Computed values

| crystal | symmetry | system | theory | remark | result |
|---|---|---|---|---|---|
| CsRbAg6Se4 | Cm | - | r2SCAN | - | hole eff. mass (directional harmonic avg.) 0.585 mₑ; mixing enthalpy with respect to C2/m CsAg3Se2 and C2/m RbAg3Se2 2.153 meV per atom |
| SrBiAs | C2/c | K_{Sr} defect, 1 in every 10 substituted | r2SCAN | doubtful | density of electronic states g(E) within roughly 0.4 eV on either side of the Fermi level 0.322 states/eV per atom |